Computed values

compound	symmetry	method	colour CIELAB (L*)	colour CIELAB (a*)	colour CIELAB (b*)	colour CIELAB (C*)
Mg3Pt2Zn2	C2/m, no. 12	r²SCAN	88	-6	43	43